When gaseous TaI3⁺ (doublet, cation of: tantalum triiodide) is calculated with ωB97X-D3(BJ), the Ta-I distance (center to ligand) is 2.524 Å and the I-Ta-I angle is 120 degrees. We ran ωB97X-D3(BJ) on gaseous TaI2⁺ (triplet, cation of: tantalum diiodide) and found that its Ta-I distance (center to ligand) is 2.515 Å and its I-Ta-I angle is 120 degrees. When the TS of the protolysis TaI5(g) + N2H4(g) → Ta(NH2NH)I4(g) + HI(g) (S = 0 pathway, step 2 of 2) is calculated with ωB97X-D3(BJ), the Ta-I distance (bond that the reaction breaks) is 4.75 Å, the Ta-I Mayer bond order (bond that the reaction breaks) is 0.03, the H-N distance (bond that the reaction breaks) is 1.55 Å, the H-N Mayer bond order (bond that the reaction breaks) is 0.17, the Ta-N distance (bond that the reaction forms) is 2.06 Å and the Ta-N Mayer bond order (bond that the reaction forms) is 1.41. When the product complex in the TaI4 + CH3I abstraction channel of the gas-phase TaI5 + CH3 reaction (doublet state) is calculated with ωB97X-D3(BJ), the Ta-I distance (bond that the reaction breaks) is 2.86 Å, the Ta-I Mayer bond order (bond that the reaction breaks) is 0.52, the C-I distance (bond that the reaction forms) is 2.11 Å and the C-I Mayer bond order (bond that the reaction forms) is 1.02. We ran ωB97X-D3(BJ) on gaseous TaI (name: tantalum monoiodide) (remark: a ground state's spin is unsure) and found that its Ta-I distance is 2.620 Å. We ran ωB97X-D3(BJ) on the TaClI4···AlCl2I product complex formed by gas-phase ligand exchange between TaI5 and AlCl3 (singlet state) and found that its Ta-I distance (bond that the reaction breaks) is 5.18 Å, its Ta-I Mayer bond order (bond that the reaction breaks) is 0.00, its Al-Cl distance (bond that the reaction breaks) is 2.22 Å, its Al-Cl Mayer bond order (bond that the reaction breaks) is 0.75, its Ta-Cl distance (bond that the reaction forms) is 2.60 Å and its Ta-Cl Mayer bond order (bond that the reaction forms) is 0.52. We ran ωB97X-D3(BJ) on TaI5 + CH3 → TaI4 + CH3I (abstraction, gas phase) and found that its Ta-I distance (reacting bond in the first reactant) is 2.61 Å, its Ta-I Mayer bond order (reacting bond in the first reactant) is 1.26 and its Hirshfeld charge on the Ta in the first reactant is 0.34 e.